Computed values

Calculations on CoPtAsO6 (P-31c) with r²SCAN+U yield a N(E_F) of 0.35 per eV per atom.
Calculations on Zr2Rh2Zn (Immm) with r2SCAN yield a N(E_F) of 0.82 per eV per atom.
With r2SCAN, we obtain for FeAgZn2 (P4/mmm) a N(E_F) of 0.40 per eV per atom.
Calculations on CsPbFe2Cl8 (P-1) with r²SCAN+U+rVV10 yield a N(E_F) of 0.63 per eV per atom.
With r2SCAN, we obtain for NiRh (C2/m) a N(E_F) of 1.21 per eV per atom.
With r2SCAN, we obtain for RbPtNp2S4 (Cmcm) a N(E_F) of 0.33 per eV per atom.
With r2SCAN, we obtain for Mg3NiPt2In3 (P-62m) a N(E_F) of 0.30 per eV per atom.
With r2SCAN, we obtain for Sc4AlN2S (P-6m2) a N(E_F) of 0.41 per eV per atom.
With r2SCAN, we obtain for Hf2Zr4C3Sb3 (C2/c) a N(E_F) of 0.46 per eV per atom.
Calculations on Y4Ta2Sn3C3 (C2/c) with r2SCAN yield a N(E_F) of 0.34 per eV per atom.
Calculations on CoB (I41/amd) with r2SCAN yield a N(E_F) of 0.38 per eV per atom.
Calculations on FeAl2B2 (P4/mbm) with r2SCAN yield a N(E_F) of 0.30 per eV per atom.
With r2SCAN, we obtain for HfNbFe2 (P4/mmm) a N(E_F) of 0.68 per eV per atom.
With r2SCAN, we obtain for HfIr6Si4 (P-6m2) a N(E_F) of 0.41 per eV per atom.
Calculations on NiRhCu2 (P4mm) with r2SCAN yield a N(E_F) of 0.59 per eV per atom.
Calculations on Zr4RuN2 (Cmcm) with r2SCAN yield a N(E_F) of 0.48 per eV per atom.